Calculated properties

Within r2SCAN meta-GGA, the 12 O atoms (those within 4 Å of the defect) at an O vacancy (charge 0; the missing O was bonded to 1 In and 2 Ga; nearest metals Ga at 1.7 Å, In at 1.9 Å, Ga at 2.4 Å, In at 3.3 Å and Ga at 3.4 Å) in a-InGaZnO$_{4}$ obtained at a quenching rate of 3 K ps⁻¹ (remark: not checked against measurements; a learned potential made the glass) is found to have a site-averaged initial-state O 1s CLBE shift relative to the same sites without the defect of 0.00 eV.